According to DFT-r2SCAN, InAg2TeSe4 [I-4m2] has an optical dielectric constant (real part, 633 nm) of 4.8 and an ε2 at 633 nm of 15.

According to DFT-r2SCAN, Zr5Sb3P [P63/mcm] (remark: metallic, and in good metals electrons carry most of the heat) has a B/G ratio of 1.97, a longitudinal sound velocity vL of 5.15 km/s, a transverse acoustic velocity of 2.83 km/s, an average acoustic velocity of 3.16 km/s, a T_Debye of 341 K and a minimum lattice contribution to the thermal conductivity of 0.79 W m-1 K-1.

According to DFT-r2SCAN, Au3Pd2La3 [Cmcm] has an average Bader volume of La of 22.2 Å^3, an average Bader volume of Pd of 22.3 Å^3 and an average Bader volume of Au of 27.2 Å^3.

According to DFT-r2SCAN, Pd5FeSe [P4/mmm] has a Fe-3d N(EF) per eV per Fe atom of 1.02, a Pd-4d N(EF) per eV per Pd atom of 0.38 and a Se-4p N(EF) per eV per Se atom of 0.52.

According to r2SCAN+rVV10, NpCu2K2Se4 [C2/m] has a density-of-states mass of conduction electrons of 8.0 m₀, a CB effective density of states at room temperature of 5.7e+20 per cm³, an energy of the next same-spin conduction band above the lowest conduction band of 0.00 eV, a hole mass of 1.0 m₀, a m*_DOS,h of 2.8 m₀ and a valence band effective density of states Nv at room temperature of 1.2e+20 per cm³.

At the DFT-r2SCAN level, GaZnPtMn [I-4m2] shows a worst-axis ρ0λ of 27.3 ×10⁻¹⁶ Ω m².

According to r2SCAN+rVV10, AuRh2Y6Te3 [C2/m] has a tellurium 5s occupation number per atom of 1.7, a barycentre of the filled part of the Te 5s band referenced to the Fermi energy of -11.86 eV, a tellurium 5p occupation number per atom of 4.6 and a barycentre of the filled part of the Te 5p band referenced to the Fermi energy of -3.44 eV.

At the DFT-r2SCAN level, Rh9VTa2 [P4/mmm] shows an optical dielectric constant (real part, 633 nm) of 3.9 and an ε2 at 633 nm of 46.